Relaxed structures from a DFT study of interstitial H near the interface of HfO2 on Ga-terminated GaAs(001)

They can include metastable forms and reference structures, such as a clean host or a free molecule. Learned potentials proposed many of the starting structures, and made any amorphous part.

A periodic cell (As40Ga48H3Hf38O87, charge +1), relaxed in r2SCAN:
216
Lattice="11.3358 0 0 0 11.3358 0 0.2078 -0.655 27.7449" pbc="T T T"
Ga 8.314 0.383 0.223
Ga 5.523 8.325 0.217
Ga 3.358 10.869 0.163
Ga 5.916 2.71 0.404
Ga 11.058 3.071 0.358
Ga 2.508 5.551 0.431
Ga 0.382 8.17 0.555
Ga 8.675 5.596 0.758
As 7.199 9.789 1.524
As 4.317 1.333 1.594
As 9.939 1.39 1.744
As 4.223 6.877 1.73
As 1.656 9.841 1.733
As 1.339 4.087 1.887
As 7.155 4.157 1.932
As 10.116 7.05 2.006
Ga 5.826 -0.059 2.966
Ga 2.906 2.678 3.138
Ga 0.116 11.261 3.073
Ga 5.678 5.58 3.219
Ga 2.856 8.288 3.179
Ga 8.6 8.556 3.166
Ga 8.586 2.725 3.282
Ga 0.096 5.561 3.385
As 4.164 10.025 4.35
As 1.462 1.323 4.578
As 7.149 1.263 4.598
As 4.308 4.11 4.598
As 7.202 6.994 4.555
As 10.06 9.882 4.588
As 9.98 4.131 4.708
As 1.536 6.974 4.735
H 5.176 9.357 5.291
Ga 2.846 -0.059 6.042
Ga 8.624 -0.087 6.015
Ga 5.759 2.714 6.013
Ga 0.081 2.712 6.06
Ga 2.94 5.508 6.07
Ga 8.567 5.559 6.064
Ga 0.078 8.425 6.054
Ga 6.042 8.097 6.342
As 4.35 1.297 7.419
As 9.993 6.992 7.445
As 10.011 1.304 7.487
As 1.513 4.107 7.461
As 7.153 4.132 7.483
As 4.322 6.922 7.539
As 1.502 9.812 7.49
As 7.229 9.845 7.486
Ga 0.078 5.541 8.828
Ga 0.079 -0.109 8.931
Ga 5.743 -0.1 8.879
Ga 2.964 2.714 8.855
Ga 8.601 2.719 8.913
Ga 2.917 8.404 8.941
Ga 8.605 8.386 8.901
Ga 5.767 5.528 8.971
As 1.57 1.323 10.27
As 7.169 1.285 10.309
As 4.326 4.109 10.334
As 10.022 4.173 10.3
As 1.492 6.895 10.265
As 7.177 7.014 10.329
As 4.371 9.827 10.314
As 9.948 9.812 10.317
Ga 11.353 8.3 11.606
Ga 2.967 -0.07 11.728
Ga 5.771 2.707 11.731
Ga 0.203 2.784 11.65
Ga 8.606 5.602 11.725
Ga 8.478 -0.181 11.811
Ga 2.89 5.508 11.766
Ga 5.775 8.442 11.781
As 10.094 1.334 12.909
As 1.508 9.691 12.872
As 7.171 4.21 13.126
As 4.33 6.989 13.075
As 4.381 1.35 13.203
As 9.958 7.002 13.181
As 1.514 4.096 13.267
As 7.059 9.785 13.373
Ga 11.178 10.876 14.082
Ga 8.597 2.624 14.25
Ga 2.776 8.29 14.414
Ga 5.574 5.477 14.499
Ga 0.266 5.817 14.5
Ga 5.996 0.297 14.738
Ga 3.258 2.973 14.663
Ga 8.706 8.488 14.723
O 7.57 1.268 14.911
O 9.823 9.946 14.953
O 1.62 6.977 15.069
O 4.284 4.381 15.32
H 3.326 9.281 15.469
O 0.598 -0.157 15.741
O 9.052 2.965 16.033
O 3.132 1.99 16.173
O 5.931 6.081 16.204
O 11.117 5.411 16.261
O 8.201 7.796 16.388
O 5.847 0.783 16.539
O 10.86 8.082 16.501
O 5.454 9.093 16.824
Hf 1.687 0.887 17.048
Hf 7.85 1.45 17.017
Hf 10.495 10.166 16.962
O 0.772 2.734 17.147
Hf 1.361 6.972 17.137
O 3.43 7.24 17.147
O 8.778 -0.208 17.203
O 3.367 -0.24 17.288
Hf 10.413 3.801 17.285
Hf 4.22 5.243 17.275
Hf 6.395 7.579 17.504
O 2.19 5.117 17.624
O 1.631 8.969 17.755
Hf 9.696 7.33 17.928
Hf 3.726 9.227 17.858
Hf 4.582 1.411 18.013
O 11.387 0.26 18.194
O 4.074 3.475 18.286
O 9.245 5.303 18.294
O 9.203 2.314 18.548
O 6.592 2.049 18.602
O 5.318 6.095 18.722
O 10.29 9.153 18.759
Hf 1.968 3.539 18.864
O 0.183 6.915 18.879
O 7.888 7.832 18.926
O 2.474 1.528 18.982
O 11.262 3.869 19.192
O 4.945 0.112 19.45
O 5.008 8.507 19.352
Hf 0.873 8.969 19.666
Hf 10.586 1.126 19.843
O 2.535 7.339 20.036
O 2.728 10.067 20.005
Hf 9.62 4.715 20.184
Hf 7.652 2.129 20.305
O 8.815 0.453 20.426
O 2.276 4.597 20.571
Hf 4.508 6.772 20.552
O 0.217 10.739 20.659
O 7.711 4.129 20.832
Hf 4.875 10.014 20.817
Hf 7.921 8.068 20.872
O 0.8 1.88 21.041
Hf 2.325 0.445 21.102
O 9.722 2.751 21.073
O 9.265 6.552 21.086
O 5.031 4.77 21.293
O 6.764 9.702 21.343
O 6.435 6.823 21.353
O 11.149 5.091 21.536
Hf 1.444 6.394 21.479
O 0.449 8.181 21.517
O 9.25 9.415 21.633
O 3.509 2.181 21.695
O 6.745 1.186 21.836
O 4.368 8.355 21.972
O 4.118 -0.097 22.206
Hf 3.397 4.068 22.217
Hf 8.08 -0.358 22.288
Hf 11.26 3.126 22.438
Hf 6.679 4.976 22.416
O 3.221 6.223 22.423
Hf 11.075 9.872 22.619
O 1.611 10.778 22.736
O 9.915 0.219 23.143
Hf 10.038 6.324 23.075
O 1.636 3.895 23.212
O 7.981 6.28 23.325
Hf 4.715 1.468 23.378
O 9.907 4.254 23.538
O 0.686 6.43 23.518
O 6.368 3.093 23.563
O 10.111 8.326 23.725
Hf 4.163 7.652 23.854
O 0.346 1.986 24.022
O 5.564 5.67 24.042
O 7.712 10.285 24.12
O 3.912 3.428 24.184
O 2.994 1.128 24.511
O 6.061 8.025 24.548
O 2.295 8.312 24.516
O 4.361 9.776 24.458
Hf 2.427 10.402 24.665
O 5.915 0.727 24.823
O 11.497 10.237 24.765
Hf 10.56 0.721 25.131
Hf 1.927 2.932 25.069
O 3.341 6.142 25.235
O 9.143 2.174 25.302
Hf 7.138 2.382 25.301
O 9.623 6.301 25.288
Hf 7.401 6.549 25.277
Hf 6.191 9.875 25.294
Hf 1.395 6.593 25.399
O 7.764 4.42 25.516
Hf 9.863 4.269 25.559
O 0.616 4.589 25.58
Hf 9.889 8.811 25.617
Hf 4.751 4.712 25.667
O 7.982 8.365 26.142
O 0.515 1.81 26.455
O 11.416 7.932 26.543
O 9.587 10.69 26.476
O 5.739 3.086 26.625
O 2.446 10.624 26.597
O 3.101 3.881 26.651
O 5.854 6.255 26.687
O 7.303 0.928 27.208
O 5.089 9.277 27.176
H 8.209 5.94 27.51
O 1.77 6.323 27.519
O 10.024 3.749 27.577

A periodic cell (As40Ga48H3Hf38O87, net moment 1 μB), relaxed in r2SCAN:
216
Lattice="11.3358 0 0 0 11.3358 0 0.2078 -0.655 27.7449" pbc="T T T"
Ga 8.277 0.355 0.216
Ga 5.507 8.307 0.23
Ga 3.344 10.846 0.185
Ga 5.896 2.672 0.421
Ga 11.048 3.048 0.364
Ga 2.503 5.52 0.432
Ga 0.384 8.143 0.563
Ga 8.669 5.576 0.762
As 7.182 9.77 1.527
As 4.326 1.27 1.639
As 9.894 1.374 1.719
As 4.208 6.833 1.71
As 1.653 9.807 1.739
As 1.339 4.052 1.885
As 7.145 4.136 1.927
As 10.112 7.027 2.004
Ga 0.067 11.234 3.023
Ga 2.905 2.636 3.147
Ga 5.778 11.163 3.056
Ga 5.687 5.579 3.219
Ga 2.895 8.281 3.183
Ga 8.573 8.515 3.165
Ga 8.571 2.709 3.288
Ga 0.094 5.534 3.381
As 1.415 1.266 4.515
As 4.349 9.727 4.494
As 7.134 1.247 4.602
As 4.298 4.106 4.599
As 7.157 7.028 4.57
As 10.03 9.871 4.575
As 9.971 4.124 4.711
As 1.53 6.961 4.712
Ga 2.756 11.03 5.795
Ga 8.603 -0.092 6.029
Ga 0.089 2.683 6.043
Ga 5.844 2.804 6
Ga 8.573 5.626 6.039
Ga 0.064 8.411 6.032
Ga 5.741 8.405 6.014
Ga 2.949 5.536 6.08
H 3.717 0.702 6.689
As 1.514 4.106 7.441
As 9.997 7.01 7.447
As 7.169 9.822 7.421
As 10.007 1.309 7.48
As 7.213 4.21 7.478
As 4.362 6.982 7.471
As 1.475 9.786 7.472
As 4.694 1.646 7.776
Ga 0.088 5.551 8.814
Ga 0.087 -0.1 8.903
Ga 5.859 -0.11 8.943
Ga 8.615 2.746 8.906
Ga 2.957 2.827 8.94
Ga 5.773 5.597 8.923
Ga 2.93 8.392 8.89
Ga 8.57 8.42 8.851
As 1.579 1.335 10.262
As 10.039 4.19 10.302
As 1.506 6.912 10.258
As 7.184 7.046 10.323
As 4.375 9.837 10.294
As 9.942 9.828 10.292
As 7.236 1.309 10.364
As 4.349 4.213 10.372
Ga 11.352 8.317 11.574
Ga 2.984 -0.057 11.71
Ga 5.782 2.742 11.718
Ga 0.223 2.801 11.65
Ga 8.613 5.628 11.709
Ga 8.543 -0.151 11.84
Ga 2.911 5.579 11.799
Ga 5.781 8.472 11.774
As 1.516 9.7 12.853
As 10.144 1.363 12.954
As 7.185 4.236 13.125
As 4.352 7.044 13.12
As 4.391 1.372 13.189
As 9.966 7.022 13.174
As 1.533 4.124 13.266
As 7.081 9.809 13.368
Ga 11.204 10.874 14.088
Ga 8.608 2.649 14.251
Ga 2.766 8.322 14.428
Ga 5.585 5.489 14.504
Ga 0.268 5.83 14.494
Ga 6.007 0.316 14.719
Ga 3.264 2.982 14.657
Ga 8.707 8.5 14.72
O 7.575 1.295 14.91
O 9.837 9.951 14.957
O 1.619 6.992 15.073
O 4.295 4.385 15.323
H 3.273 9.312 15.51
O 0.622 -0.18 15.754
O 9.05 2.982 16.043
O 3.132 1.995 16.168
O 5.946 6.072 16.219
O 11.123 5.416 16.261
O 8.205 7.806 16.393
O 5.85 0.789 16.53
O 10.863 8.082 16.507
O 5.458 9.086 16.816
Hf 1.692 0.891 17.05
Hf 7.853 1.458 17.013
Hf 10.501 10.166 16.962
O 0.773 2.736 17.148
Hf 1.363 6.968 17.137
O 3.434 7.233 17.145
O 8.785 -0.198 17.198
O 3.37 -0.237 17.288
Hf 10.418 3.81 17.286
Hf 4.224 5.238 17.276
Hf 6.398 7.576 17.508
O 2.192 5.114 17.628
O 1.635 8.963 17.761
Hf 3.73 9.225 17.842
Hf 9.698 7.333 17.932
Hf 4.587 1.406 18.008
O 11.389 0.264 18.195
O 4.076 3.471 18.288
O 9.245 5.306 18.297
O 6.592 2.05 18.6
O 9.202 2.316 18.552
O 5.318 6.089 18.728
O 10.292 9.154 18.762
Hf 1.969 3.536 18.867
O 0.183 6.913 18.882
O 7.888 7.829 18.933
O 2.477 1.526 18.982
O 11.262 3.872 19.194
O 4.998 8.498 19.346
O 4.959 0.094 19.432
Hf 0.875 8.962 19.67
Hf 10.58 1.119 19.842
O 2.528 7.335 20.043
O 2.725 10.068 20.009
Hf 9.614 4.707 20.185
Hf 7.65 2.122 20.305
O 8.81 0.443 20.424
O 2.273 4.595 20.573
Hf 4.501 6.763 20.555
O 0.212 10.732 20.661
O 7.705 4.121 20.836
Hf 4.866 10.008 20.81
Hf 7.913 8.055 20.88
O 0.792 1.875 21.039
Hf 2.313 0.438 21.111
O 9.715 2.742 21.072
O 9.26 6.541 21.09
O 5.025 4.76 21.296
O 6.757 9.693 21.335
O 6.426 6.812 21.356
O 11.141 5.082 21.538
Hf 1.434 6.386 21.482
O 0.443 8.175 21.519
O 9.242 9.404 21.635
O 3.496 2.177 21.692
O 6.739 1.178 21.831
O 4.363 8.347 21.971
O 4.113 -0.099 22.194
Hf 3.39 4.062 22.224
Hf 8.068 -0.369 22.288
Hf 11.25 3.116 22.442
Hf 6.67 4.96 22.427
O 3.213 6.216 22.425
Hf 11.066 9.862 22.624
O 1.604 10.765 22.739
O 9.901 0.201 23.148
Hf 10.029 6.309 23.082
O 1.627 3.883 23.21
O 7.97 6.271 23.326
Hf 4.705 1.463 23.378
O 9.892 4.239 23.536
O 0.678 6.42 23.518
O 6.357 3.075 23.567
O 10.103 8.316 23.727
Hf 4.152 7.642 23.857
O 0.329 1.972 24.019
O 5.55 5.654 24.042
O 7.68 10.276 24.112
O 3.904 3.415 24.182
O 4.348 9.766 24.448
O 2.98 1.116 24.502
O 2.286 8.299 24.525
O 6.045 8.012 24.556
Hf 2.414 10.389 24.677
O 5.892 0.715 24.821
O 11.492 10.226 24.769
Hf 10.548 0.708 25.141
Hf 1.915 2.916 25.069
O 3.333 6.128 25.235
O 9.127 2.156 25.306
Hf 7.12 2.362 25.317
O 9.617 6.283 25.283
Hf 7.39 6.537 25.283
Hf 6.167 9.866 25.301
Hf 1.386 6.572 25.407
O 7.749 4.401 25.51
Hf 9.848 4.25 25.563
O 0.601 4.57 25.569
Hf 9.887 8.793 25.623
Hf 4.742 4.7 25.678
O 7.982 8.347 26.134
O 0.505 1.792 26.451
O 11.413 7.913 26.544
O 9.567 10.672 26.466
O 5.722 3.067 26.638
O 3.083 3.858 26.636
O 2.457 10.627 26.6
O 5.848 6.238 26.681
O 7.27 0.901 27.184
O 5.07 9.253 27.168
H 8.212 5.91 27.492
O 1.751 6.283 27.511
O 10.021 3.732 27.571

A periodic cell (As40Ga48H3Hf38O87, net moment 1 μB), relaxed in r2SCAN:
216
Lattice="11.3358 0 0 0 11.3358 0 0.2078 -0.655 27.7449" pbc="T T T"
Ga 8.314 0.374 0.23
Ga 5.518 8.316 0.236
Ga 3.36 10.865 0.188
Ga 5.92 2.694 0.422
Ga 11.071 3.066 0.371
Ga 2.523 5.544 0.447
Ga 0.413 8.17 0.581
Ga 8.692 5.598 0.764
As 7.214 9.771 1.511
As 4.334 1.304 1.625
As 9.944 1.387 1.744
As 4.218 6.877 1.746
As 1.686 9.839 1.77
As 1.353 4.077 1.899
As 7.167 4.156 1.925
As 10.132 7.048 2.011
Ga 5.841 11.22 2.996
Ga 0.114 11.251 3.081
Ga 2.92 2.663 3.16
Ga 5.698 5.585 3.216
Ga 2.938 8.348 3.249
Ga 8.59 8.526 3.177
Ga 8.609 2.743 3.287
Ga 0.115 5.568 3.398
As 1.467 1.301 4.584
As 7.173 1.283 4.58
As 4.307 4.125 4.602
As 7.17 7.013 4.568
As 10.042 9.882 4.591
As 9.985 4.149 4.722
As 1.551 6.992 4.736
As 4.507 9.977 4.719
H 5.409 10.938 5.654
Ga 8.597 -0.089 6.032
Ga 5.751 2.707 6.005
Ga 0.065 8.419 6.05
Ga 2.831 -0.098 6.059
Ga 0.083 2.708 6.06
Ga 2.94 5.53 6.091
Ga 8.535 5.584 6.055
Ga 5.784 8.342 6.065
As 4.32 1.314 7.427
As 9.974 6.996 7.444
As 7.183 9.811 7.441
As 10.004 1.308 7.486
As 1.504 4.114 7.461
As 7.141 4.139 7.477
As 4.348 6.963 7.495
As 1.467 9.805 7.509
Ga 5.749 -0.099 8.838
Ga 0.065 5.549 8.818
Ga 11.395 -0.103 8.939
Ga 2.961 2.738 8.86
Ga 8.59 2.728 8.903
Ga 5.755 5.567 8.933
Ga 2.918 8.387 8.913
Ga 8.568 8.408 8.864
As 1.564 1.333 10.269
As 7.155 1.29 10.297
As 4.326 4.142 10.325
As 10.013 4.179 10.297
As 1.482 6.9 10.261
As 7.171 7.025 10.32
As 4.364 9.835 10.292
As 9.922 9.81 10.31
Ga 0.195 2.791 11.646
Ga 11.341 8.309 11.593
Ga 2.965 -0.068 11.711
Ga 5.763 2.723 11.711
Ga 8.596 5.614 11.713
Ga 8.466 -0.173 11.796
Ga 2.881 5.518 11.76
Ga 5.762 8.451 11.762
As 10.083 1.34 12.906
As 1.498 9.698 12.865
As 7.164 4.219 13.122
As 4.323 7.001 13.074
As 4.376 1.362 13.192
As 9.951 7.008 13.179
As 1.508 4.102 13.269
As 7.047 9.793 13.366
Ga 11.168 10.881 14.076
Ga 8.592 2.635 14.246
Ga 2.764 8.299 14.405
Ga 5.567 5.485 14.493
Ga 0.259 5.823 14.499
Ga 5.992 0.309 14.722
Ga 3.255 2.977 14.658
Ga 8.692 8.496 14.713
O 7.567 1.278 14.914
O 9.817 9.948 14.956
O 1.618 6.979 15.073
O 4.281 4.384 15.322
H 3.309 9.277 15.478
O 0.589 -0.152 15.74
O 9.048 2.971 16.036
O 3.127 1.996 16.173
O 5.929 6.084 16.204
O 11.11 5.419 16.268
O 8.2 7.802 16.39
O 5.841 0.79 16.532
O 10.865 8.088 16.503
O 5.456 9.095 16.829
Hf 1.682 0.891 17.043
Hf 7.845 1.454 17.015
Hf 10.49 10.168 16.959
O 0.768 2.738 17.148
Hf 1.364 6.975 17.137
O 8.773 -0.203 17.205
O 3.433 7.241 17.156
O 3.359 -0.239 17.28
Hf 10.41 3.805 17.287
Hf 4.22 5.243 17.274
Hf 6.394 7.577 17.506
O 2.189 5.117 17.626
O 1.635 8.969 17.762
Hf 9.698 7.329 17.923
Hf 3.729 9.233 17.862
Hf 4.577 1.407 18.006
O 11.385 0.261 18.194
O 4.074 3.474 18.286
O 9.244 5.304 18.3
O 6.587 2.046 18.605
O 9.199 2.317 18.551
O 5.322 6.088 18.725
O 10.287 9.153 18.759
Hf 1.969 3.54 18.866
O 0.183 6.917 18.879
O 7.89 7.824 18.928
O 2.473 1.528 18.98
O 11.263 3.869 19.195
O 4.947 0.082 19.421
O 5.006 8.497 19.355
Hf 0.87 8.964 19.669
Hf 10.588 1.126 19.844
O 2.535 7.335 20.045
O 2.726 10.065 20.01
Hf 9.621 4.714 20.19
Hf 7.655 2.128 20.304
O 8.819 0.451 20.426
O 2.28 4.596 20.574
Hf 4.509 6.766 20.557
O 0.216 10.737 20.661
O 7.713 4.126 20.838
Hf 4.875 10.009 20.816
Hf 7.922 8.061 20.874
O 0.8 1.877 21.044
Hf 2.321 0.44 21.111
O 9.724 2.749 21.075
O 9.266 6.548 21.095
O 5.035 4.764 21.3
O 6.767 9.7 21.332
O 6.437 6.817 21.359
O 11.151 5.09 21.539
Hf 1.446 6.391 21.488
O 0.449 8.178 21.521
O 9.25 9.408 21.638
O 3.504 2.179 21.696
O 6.746 1.182 21.83
O 4.372 8.351 21.974
O 4.123 -0.095 22.197
Hf 3.4 4.064 22.224
Hf 8.079 -0.363 22.288
Hf 11.261 3.125 22.444
Hf 6.68 4.968 22.432
O 3.225 6.219 22.428
Hf 11.075 9.869 22.627
O 1.614 10.77 22.739
Hf 10.041 6.321 23.086
O 9.911 0.208 23.152
O 1.637 3.893 23.213
O 7.982 6.277 23.334
Hf 4.714 1.466 23.386
O 9.908 4.249 23.541
O 0.689 6.429 23.524
O 6.37 3.081 23.569
O 10.115 8.327 23.734
Hf 4.163 7.647 23.861
O 0.345 1.981 24.021
O 5.563 5.66 24.048
O 7.685 10.288 24.11
O 3.914 3.423 24.187
O 2.991 1.122 24.509
O 2.297 8.307 24.525
O 4.36 9.774 24.453
O 6.056 8.017 24.563
Hf 2.425 10.396 24.68
O 5.903 0.726 24.833
O 11.505 10.236 24.771
Hf 10.563 0.719 25.143
Hf 1.927 2.929 25.075
O 3.344 6.139 25.239
O 9.144 2.167 25.306
Hf 7.136 2.372 25.318
O 9.634 6.294 25.288
Hf 7.404 6.546 25.29
Hf 6.18 9.871 25.305
Hf 1.397 6.584 25.415
O 7.766 4.411 25.514
Hf 9.862 4.261 25.567
O 0.617 4.581 25.576
Hf 9.906 8.804 25.632
Hf 4.753 4.709 25.684
O 7.997 8.36 26.131
O 0.521 1.807 26.456
O 9.588 10.686 26.472
O 5.739 3.079 26.636
O 3.096 3.876 26.648
O 11.432 7.93 26.558
O 2.461 10.621 26.604
O 5.859 6.246 26.69
O 7.305 0.922 27.201
O 5.085 9.266 27.176
H 8.239 5.93 27.49
O 1.77 6.304 27.52
O 10.037 3.743 27.576

A periodic cell (As40Ga48H3Hf38O87, charge -1), relaxed in r2SCAN:
216
Lattice="11.3358 0 0 0 11.3358 0 0.2078 -0.655 27.7449" pbc="T T T"
Ga 8.304 0.366 0.236
Ga 5.515 8.319 0.245
Ga 3.358 10.859 0.196
Ga 5.914 2.68 0.431
Ga 11.063 3.056 0.377
Ga 2.52 5.552 0.454
Ga 0.404 8.165 0.571
Ga 8.685 5.582 0.769
As 7.193 9.778 1.528
As 4.342 1.278 1.64
As 9.937 1.376 1.746
As 4.215 6.879 1.748
As 1.668 9.829 1.754
As 1.348 4.076 1.887
As 7.156 4.147 1.93
As 10.132 7.038 1.997
Ga 2.915 2.656 3.142
Ga 5.79 11.166 3.072
Ga 0.129 11.258 3.098
Ga 5.708 5.599 3.232
Ga 2.912 8.345 3.242
Ga 8.588 8.517 3.158
Ga 8.585 2.717 3.295
Ga 0.105 5.555 3.398
As 1.51 1.291 4.583
As 7.148 1.252 4.601
As 4.309 4.109 4.578
As 7.181 7.039 4.566
As 4.361 9.8 4.564
As 10.03 9.878 4.569
As 9.978 4.129 4.715
As 1.541 6.978 4.732
Ga 8.605 -0.098 6.041
Ga 0.105 2.695 6.048
Ga 5.748 2.711 6.013
Ga 8.54 5.591 6.048
Ga 5.747 8.401 6.038
Ga 11.373 8.413 6.037
Ga 2.921 11.177 6.037
Ga 2.94 5.497 6.076
As 4.34 1.306 7.421
As 4.415 6.875 7.428
As 7.181 9.818 7.433
As 1.389 9.863 7.443
As 10.003 1.32 7.48
As 1.494 4.115 7.463
As 7.161 4.131 7.471
As 9.986 6.978 7.451
H 4.241 9.728 7.479
Ga 3.321 8.788 8.479
Ga 2.966 2.732 8.838
Ga 8.571 8.405 8.845
Ga 5.765 -0.093 8.859
Ga 11.37 -0.096 8.933
Ga 8.617 2.748 8.903
Ga 5.767 5.532 8.93
Ga 0.136 5.606 8.874
As 1.629 7.034 10.131
As 1.569 1.326 10.259
As 7.188 1.312 10.298
As 4.32 4.132 10.326
As 10.041 4.2 10.289
As 7.172 7.022 10.311
As 9.929 9.793 10.31
As 4.418 9.881 10.374
Ga 11.404 8.257 11.52
Ga 0.207 2.795 11.637
Ga 2.962 -0.059 11.734
Ga 5.776 2.728 11.704
Ga 2.829 5.564 11.686
Ga 8.612 5.62 11.703
Ga 8.482 -0.172 11.787
Ga 5.777 8.438 11.785
As 10.1 1.34 12.906
As 1.49 9.69 12.854
As 7.175 4.228 13.119
As 4.316 6.98 13.06
As 4.388 1.372 13.199
As 9.977 7.018 13.16
As 1.527 4.11 13.255
As 7.067 9.791 13.373
Ga 11.177 10.875 14.07
Ga 8.603 2.639 14.236
Ga 2.768 8.296 14.382
Ga 5.566 5.484 14.483
Ga 0.267 5.816 14.482
Ga 6.003 0.307 14.716
Ga 3.26 2.982 14.654
Ga 8.713 8.489 14.699
O 7.571 1.29 14.917
O 9.826 9.95 14.966
O 1.622 6.977 15.071
O 4.293 4.38 15.335
H 3.305 9.257 15.483
O 0.599 -0.153 15.742
O 9.059 2.973 16.036
O 3.135 2.001 16.181
O 5.938 6.079 16.202
O 11.119 5.422 16.267
O 8.216 7.796 16.388
O 5.851 0.783 16.536
O 10.874 8.09 16.505
O 5.471 9.086 16.818
Hf 1.691 0.89 17.041
Hf 7.851 1.458 17.009
Hf 10.498 10.17 16.954
Hf 1.368 6.97 17.124
O 8.783 -0.195 17.212
O 0.772 2.736 17.151
O 3.438 7.231 17.153
O 3.368 -0.24 17.287
Hf 10.418 3.811 17.28
Hf 4.228 5.241 17.272
Hf 6.412 7.57 17.491
O 2.195 5.114 17.624
O 1.643 8.963 17.759
Hf 3.738 9.221 17.835
Hf 9.707 7.33 17.922
Hf 4.585 1.411 18.003
O 11.395 0.261 18.196
O 4.08 3.475 18.294
O 9.247 5.305 18.299
O 6.593 2.057 18.599
O 9.203 2.321 18.556
O 5.332 6.091 18.724
O 10.294 9.153 18.759
Hf 1.973 3.538 18.863
O 0.19 6.916 18.881
O 7.896 7.823 18.928
O 2.477 1.528 18.984
O 11.266 3.871 19.194
O 5.001 8.502 19.348
O 4.956 0.103 19.435
Hf 0.877 8.963 19.664
Hf 10.59 1.124 19.84
O 2.538 7.333 20.045
O 2.728 10.068 20.013
Hf 9.622 4.709 20.187
Hf 7.659 2.126 20.299
O 8.821 0.447 20.423
O 2.279 4.592 20.576
Hf 4.512 6.767 20.55
O 0.217 10.735 20.661
O 7.713 4.122 20.838
Hf 4.872 10.012 20.808
Hf 7.922 8.058 20.873
O 0.799 1.875 21.044
Hf 2.323 0.441 21.11
O 9.725 2.746 21.076
O 9.267 6.544 21.094
O 5.034 4.763 21.3
O 6.766 9.698 21.324
O 6.438 6.814 21.358
O 11.15 5.086 21.538
Hf 1.444 6.389 21.483
O 0.453 8.179 21.518
O 9.25 9.404 21.636
O 3.504 2.18 21.699
O 6.752 1.181 21.828
O 4.375 8.349 21.971
O 4.124 -0.095 22.197
Hf 3.399 4.066 22.227
Hf 8.077 -0.366 22.286
Hf 11.259 3.121 22.445
Hf 6.678 4.961 22.433
O 3.222 6.219 22.425
Hf 11.076 9.868 22.624
O 1.613 10.771 22.738
Hf 10.039 6.314 23.085
O 9.909 0.203 23.151
O 1.635 3.89 23.214
O 7.979 6.27 23.332
Hf 4.71 1.466 23.388
O 9.906 4.244 23.54
O 0.687 6.425 23.52
O 6.362 3.072 23.57
O 10.115 8.323 23.73
Hf 4.16 7.646 23.857
O 0.342 1.977 24.021
O 5.56 5.653 24.046
O 7.68 10.282 24.107
O 3.909 3.42 24.19
O 4.357 9.769 24.447
O 2.988 1.121 24.51
O 2.293 8.305 24.521
O 6.053 8.012 24.557
Hf 2.423 10.395 24.681
O 5.898 0.718 24.833
O 11.504 10.235 24.769
Hf 10.56 0.717 25.148
Hf 1.923 2.929 25.079
O 3.342 6.136 25.23
O 9.139 2.163 25.299
Hf 7.129 2.362 25.326
O 9.628 6.288 25.284
Hf 7.399 6.54 25.291
Hf 6.174 9.864 25.305
Hf 1.396 6.581 25.412
O 7.758 4.403 25.508
Hf 9.854 4.256 25.569
O 0.611 4.578 25.573
Hf 9.899 8.803 25.627
Hf 4.752 4.706 25.688
O 7.993 8.355 26.126
O 0.516 1.802 26.455
O 11.424 7.925 26.546
O 9.581 10.682 26.47
O 5.731 3.071 26.639
O 3.094 3.882 26.649
O 2.469 10.623 26.601
O 5.854 6.244 26.689
O 7.304 0.922 27.194
O 5.08 9.26 27.163
H 8.235 5.906 27.479
O 1.773 6.309 27.508
O 10.029 3.73 27.569
